DFT results

crystal, symmetry, case, method, remark, result
ordered Ge₀.₈Si₀.₂C, R3m, -, GFN1-xTB (tight binding), -, density of states within about 0.2 eV of the Fermi level 0.172 states/eV per atom
TeSO₄, C2/c, P = 2 GPa, r²SCAN+D3(BJ), -, volume 17 Å³/atom
Nb₅Te₂, I4/mmm, -, mBEEF, doubtful: it includes the strain energy of another functional's geometry, energy of formation -0.3 eV/atom
AgCd₂AlSe₄, Pmm2, -, SCAN+rVV10, -, density of states within about 0.4 eV of the Fermi level 0.049 states/eV per atom
Mn2Fe3Pt3, R-3m, -, PBEsol+DMFT, not the ground state, calculated band gap 0.0 eV
ScPtAuCu, Pmmm, biaxially strained by +2.25% in the (001) plane, MS1, -, "density of states within about 0.2 eV of the Fermi level 0.440 states/eV per atom; mean Fermi velocity 5.446 10⁵ m/s; energy relative to the unstrained cell 7.888 meV/atom; mean in-plane stress, positive in tension 4.283 GPa"
BaRu₂Sb₂, I4/mmm, -, MACE-MPA-0 (machine-learned potential), -, energy of formation -0.5 eV/atom
MgCdSc3Ag, I4/mmm, +1% biaxial strain in the (110) plane, HSE06, -, volume 22 Å³/atom
Hf₂LuCo₉, R-3m, -, PBEsol, -, calculated band gap 0.0 eV
Ti4GaC2O, P-6m2, -, MACE-MPA-0 (machine-learned potential), -, elastic constant C44 67.28 GPa; Poisson's ratio (Hill average) 0.259; longitudinal speed of sound in a polycrystal 7.134 km/s; transverse speed of sound in a polycrystal 4.070 km/s; elastic Debye temperature 590.5 K
YTaN₂O, P4mm, P = 2.5 GPa, HSE06, -, mean electron mass 0.25 m_e
ZnSc4As4S, R3m, -0.5% uniaxial strain along [11-20], r2SCAN, doubtful, mean electron mass 3.63 m_e
TaNbPd₃, P4mm, cell parameters taken from TaNbNi₃, OFR2, -, density of states within about 0.2 eV of the Fermi level 0.635 states/eV per atom
ordered Cs₀.₂₅K₀.₂₅Na₀.₅MgBi, I4mm, -, HSE06, -, lattice constant a 6.783 Å; lattice constant c 17.99 Å; density 4.618 g/cm³; mean distance to the nearest neighbour 3.176 Å
KLaAs, Imm2, P = 2 GPa, r2SCAN, -, longest distance from As to its first shell of neighbours 3.418 Å; change in volume -5.219 %
RhCu₅, R32, -, r2SCAN, -, density of states within about 0.2 eV of the Fermi level 0.430 states/eV per atom
La₂PtSb₂, P6₃/mmc, -, PBEsol, -, energy of formation -1.2 eV/atom
MnCoP₂, P4/mmm, P = 6 GPa, PBEsol, -, volume 10 Å³/atom
TaMnNi₂, P4/mmm, -, LDA, -, calculated band gap 0.0 eV
CaOsF6, R-3m, -, PBEsol, -, spin polarisation near the Fermi level -100 %; largest spin moment on one atom 1.136 μB
Ti₂Mn₂Pt₂AlGe, P-4m2, -, PET-OMat-S (machine-learned potential), -, shear modulus (Hill average) 54.69 GPa; Young's modulus (Hill average) 148.7 GPa; elastic constant C11 267.1 GPa; elastic constant C12 106.2 GPa; elastic constant C13 156.3 GPa; elastic constant C33 210.3 GPa
Zr₃O, P6₃22, -, PBEsol, -, elastic constant C33 243.6 GPa; elastic constant C44 78.76 GPa; Poisson's ratio (Hill average) 0.307; longitudinal speed of sound in a polycrystal 5.750 km/s; transverse speed of sound in a polycrystal 3.035 km/s; elastic Debye temperature 389.8 K
ordered In₀.₂Al₀.₈As₀.₂Sb₀.₈, Imm2, -, PET-OMAD-S (machine-learned potential), -, shear modulus (Hill average) 27.05 GPa; Young's modulus (Hill average) 68.90 GPa; Poisson's ratio (Hill average) 0.274; Vickers hardness (empirical estimate) 4.084 GPa; longitudinal speed of sound in a polycrystal 4.380 km/s; transverse speed of sound in a polycrystal 2.445 km/s
CuV₂Se₄, C2/m, -, r2SCAN, -, density 6.354 g/cm³; mean distance to the nearest neighbour 2.479 Å; lattice constant a 13.40 Å; lattice constant b 3.433 Å; lattice constant c 6.149 Å; β of the conventional cell 117.2 °
NaRuO3, R-3c, -, r2SCAN, not the ground state, energy of formation -1.4 eV/atom
Sc₃IrRhPb, I4/mmm, -, r2SCAN, -, density of states within about 0.4 eV of the Fermi level 0.517 states/eV per atom
AgCu, P21/m, -0.75% uniaxial strain along [001], EAM (force field), -, "energy relative to the unstrained cell 0.218 meV/atom; uniaxial stress, positive in tension -0.648 GPa"
Ru₂NiCu₅, C2/m, P = 5 GPa, PBEsol, -, density of states within about 0.2 eV of the Fermi level 0.829 states/eV per atom
AgNi₃Cu₂, P-3m1, -, HSEsol, doubtful: the cell isn't fully relaxed, volume 12 Å³/atom
Gd₂HfN₂S₂, I4/mmm, -, MACE-MPA-0 (machine-learned potential), -, elastic constant C44 50.90 GPa; Poisson's ratio (Hill average) 0.266; longitudinal speed of sound in a polycrystal 5.383 km/s; transverse speed of sound in a polycrystal 3.041 km/s; elastic Debye temperature 390.3 K
CrAs₂S₄, P-1, -, BEEF-vdW, doubtful: it includes the strain energy of another functional's geometry, energy of formation -0.2 eV/atom
C₈H₂Cl₄O₄, C2/m, P = 4.5 GPa, evGW0@r²SCAN, -, calculated smallest direct gap 5.595 eV